Simulation summary

When the cleavage of the Si-N bond in Si(NH2)(OH)2-NH2 (a Si3N4 model cluster) by aqueous F⁻ (with 3 extra explicit water molecules and 1 M etchant, via an associative route) is calculated with LC-ωPBE-D3(BJ)/SMD//B3LYP-D4 (remark: this method missed its lab check; in ωB97M-V/SMD it lies below a neighboring minimum, so is no barrier from that side), the ΔG(TS3, H transfer) vs. separated reactants at 25 °C is 34.7 kJ/mol.
When the Si(NHSiH3)2(OH)-NHSiH3 + N(CH3)4⁺/OH⁻ reaction in water (Si–N cleavage, silicon nitride cluster model) (with 3 extra water molecules treated explicitly, 1 mol L⁻¹ preassembled etchant, via an associative pathway) is calculated with ωB97M-V/C-PCM//B3LYP-D4 (remark: this method missed its lab check; in ωB97M-V/SMD it lies below a neighboring minimum, so is no barrier from that side), the TS3 free energy vs. free reactants (Si-N bond rupture, 25 °C) is 39.2 kJ/mol.